Simulation summary

crystal, space group, functional, result
ordered In0.2Al0.8N, Cmc2_1, r2SCAN+rVV10, mean linear thermal expansion coefficient at 300 K within the full quasi-harmonic approximation (r2SCAN) 3.2 ×10⁻⁶ K⁻¹; fraction of the positive contribution to thermal expansion canceled by modes with negative Grüneisen parameters at 300 K (dispersion-corrected r2SCAN) 1 %; thermoelastic relaxation strength Δ at 300 K from r2SCAN+vdW 2.20 parts per thousand
delafossite AlAuO2, R-3m, DFT (r2SCAN), "mean linear thermal expansion coefficient at 300 K within the full quasi-harmonic approximation (r2SCAN) 7.4 ×10⁻⁶ K⁻¹; absolute ratio of negative- to positive-Grüneisen mode contributions to thermal expansion at 300 K, calculated with r²SCAN 0.00 %; r2SCAN lattice thermal conductivity to linear CTE ratio κL/α at 300 K 5.38 MW/m"